Simulation summary

| Compound | Case | Theory | Remark | Result |
|---|---|---|---|---|
| amorphous Ga-Zn oxide (Ga:Zn = 1:1) | O atom (bonded to 1 Ga and 2 Zn; 3.76 Å from the defect) at interstitial H (charge -1; as H on metal; nearest metals Zn at 1.7 Å, Ga at 1.8 Å, Zn at 3.1 Å, Zn at 3.2 Å and Ga at 3.2 Å) | r2SCAN | such values missed their lab check; a learned potential made the glass; usually not the lowest form at this charge | C_Q (e²qQ/h) of ¹⁷O 4.14 MHz; EFG asymmetry parameter η 0.38 |
| amorphous gallium-zinc oxide (1:5 Ga:Zn) | O atom (bonded to 1 Ga and 2 Zn at 1.85 to 1.98 Å), pristine structure from quench run 3 | r2SCAN | such values missed their lab check; a learned potential made the glass | C_Q (e²qQ/h) of ¹⁷O 4.90 MHz; EFG asymmetry parameter η 0.31 |
| amorphous In-Ga oxide (In:Ga = 3:1) | O atom (bonded to 4 In; 2.75 Å from the defect) at interstitial H (charge +1; as a hydroxyl; nearest metals Ga at 2.4 Å, In at 2.6 Å, In at 2.7 Å, In at 2.8 Å and In at 3.1 Å) | HSE06 on r2SCAN geometries | such values missed their lab check; a learned potential made the glass; the sign means little, as η is near 1 | C_Q (e²qQ/h) of ¹⁷O 2.66 MHz |
| amorphous indium-gallium oxide (2:1 In:Ga) | O atom (bonded to 3 In and 1 Ga; 3.78 Å from the defect) at an O vacancy holding two H (charge 0; as two H on metals; the missing O was bonded to 1 In and 2 Ga; nearest metals Ga at 2.0 Å, Ga at 2.1 Å, In at 2.4 Å, In at 2.9 Å and Ga at 3.6 Å) | HSE06 on r2SCAN geometries | such values missed their lab check; a learned potential made the glass | C_Q (e²qQ/h) of ¹⁷O -2.93 MHz |
| In-Ga-Zn oxide (amorphous, 1:4:1 metal atomic ratio) | O atom (bonded to 1 In, 2 Ga and 1 Zn at 1.84 to 2.34 Å), pristine structure from quench run 5 | HSE06 on r2SCAN geometries | such values missed their lab check; a learned potential made the glass | C_Q (e²qQ/h) of ¹⁷O -2.68 MHz |
| amorphous Ga-Zn oxide (Ga:Zn = 5:1) | O atom (bonded to 1 Ga and 2 Zn; 3.96 Å from the defect) at an O vacancy holding one H (charge -1; as H on metal; the missing O was bonded to 3 Ga; nearest metals Ga at 1.6 Å, Ga at 1.7 Å, Ga at 2.1 Å, Ga at 3.2 Å and Ga at 3.6 Å) | HSE06 on r2SCAN geometries | such values missed their lab check; a learned potential made the glass; metals trap two of the electrons | C_Q (e²qQ/h) of ¹⁷O 5.17 MHz |
| a-InGaZnO4 at a low density of 4.75 g/cm³ | O atom (neighbours Ga at 1.82 Å (which has 4 O), Ga at 1.85 Å (4 O), In at 2.15 Å (5 O); 3.75 Å from the defect) at an O vacancy (charge +2; the missing O was bonded to 1 In, 1 Ga and 2 Zn; nearest metals Zn at 1.9 Å, Ga at 2.2 Å, In at 2.6 Å, Zn at 2.7 Å and Zn at 3.0 Å) | HSE06 on r2SCAN geometries | such values missed their lab check; a learned potential made the glass; includes a lasting rearrangement of the glass; the sign means little, as η is near 1 | C_Q (e²qQ/h) of ¹⁷O 4.77 MHz; EFG asymmetry parameter η 0.88 |
| amorphous Ga-Zn oxide (Ga:Zn = 1:2) | O atom (bonded to 2 Ga and 1 Zn; 2.42 Å from the defect) at an O vacancy holding two H (charge +2; as one H on metal and a hydroxyl; the missing O was bonded to 1 Ga and 3 Zn; nearest metals Ga at 1.7 Å, Zn at 2.1 Å, Zn at 2.3 Å, Zn at 2.9 Å and Ga at 3.4 Å) | LAK on r2SCAN geometries | such values missed their lab check; a learned potential made the glass | C_Q (e²qQ/h) of ¹⁷O 5.03 MHz |
| amorphous indium-gallium oxide (1:1 In:Ga) | O atom (bonded to 3 Ga; 2.99 Å from the defect) at an O vacancy with one H 2.1 Å away (charge -1; as H on metal; the missing O was bonded to 1 In and 2 Ga; the metals nearest to the vacant site are Ga at 1.4 Å, In at 1.7 Å, Ga at 2.5 Å, Ga at 3.4 Å and Ga at 3.4 Å) | r2SCAN | such values missed their lab check; a learned potential made the glass; the structure isn't a minimum in HSE06; metals trap two of the electrons, and in HSE06 such forms are almost never as stable as charge +1 | C_Q (e²qQ/h) of ¹⁷O 6.40 MHz; EFG asymmetry parameter η 0.61 |
| amorphous Ga2O3 | O atom (bonded to 3 Ga at 1.87 to 1.93 Å) (the 2nd highest in coupling of 3 such), defect-free, quenched sample 8 | HSE06 on r2SCAN geometries | such values missed their lab check; a learned potential made the glass | C_Q (e²qQ/h) of ¹⁷O 3.75 MHz |
| In-Ga-Zn oxide (amorphous, 10:1:1 metal atomic ratio) | O atom (bonded to 4 In; 3.60 Å from the defect) at an O vacancy (charge 0; the missing O was bonded to 4 In; nearest metals In at 1.5 Å, In at 1.9 Å, In at 2.4 Å, In at 2.6 Å and In at 3.7 Å) | HSE06 on r2SCAN geometries | such values missed their lab check; a learned potential made the glass; includes a lasting rearrangement of the glass | C_Q (e²qQ/h) of ¹⁷O 2.23 MHz |
| amorphous In-Ga-Zn oxide (In:Ga:Zn = 3:2:1) | O atom (bonded to 2 In and 1 Ga at 1.82 to 2.20 Å), defect-free, quenched sample 5 | r2SCAN | such values missed their lab check; a learned potential made the glass; the sign means little, as η is near 1 | C_Q (e²qQ/h) of ¹⁷O 4.22 MHz; EFG asymmetry parameter η 0.90 |
| amorphous In-Ga-Zn oxide (In:Ga:Zn = 1:3:6) | O atom (bonded to 2 Ga and 1 Zn; 3.39 Å from the defect) at interstitial H (charge +1; as a hydroxyl; nearest metals Ga at 2.5 Å, Zn at 2.6 Å, In at 3.0 Å, Zn at 3.0 Å and Zn at 3.1 Å) | LAK on r2SCAN geometries | such values missed their lab check; a learned potential made the glass | C_Q (e²qQ/h) of ¹⁷O 5.07 MHz |
| In-Ga-Zn oxide (amorphous, 2:3:1 metal atomic ratio) | O atom (bonded to 1 In and 3 Ga; 2.93 Å from the defect) at interstitial H (charge -1; as H on metal; nearest metals Ga at 1.7 Å, In at 2.2 Å, Ga at 2.8 Å, Zn at 2.9 Å and In at 3.0 Å) | HSE06 on r2SCAN geometries | such values missed their lab check; a learned potential made the glass; usually not the lowest form at this charge; includes a lasting rearrangement of the glass | C_Q (e²qQ/h) of ¹⁷O -2.74 MHz |
| amorphous indium-gallium oxide (1:5 In:Ga) | O atom (bonded to 3 Ga; 3.50 Å from the defect) at an O vacancy (charge +2; the missing O was bonded to 2 In and 2 Ga; nearest metals Ga at 1.7 Å, Ga at 2.2 Å, In at 2.5 Å, In at 2.9 Å and Ga at 3.1 Å) | HSE06 on r2SCAN geometries | such values missed their lab check; a learned potential made the glass; includes a lasting rearrangement of the glass | C_Q (e²qQ/h) of ¹⁷O 4.79 MHz |
| In2O3 in the amorphous phase | O atom (bonded to 4 In; 3.45 Å from the defect) at interstitial H (charge +1; as a hydroxyl; nearest metals In at 2.6 Å, In at 2.6 Å, In at 2.6 Å, In at 2.7 Å and In at 2.8 Å) | HSE06 on r2SCAN geometries | such values missed their lab check; a learned potential made the glass | C_Q (e²qQ/h) of ¹⁷O -2.87 MHz |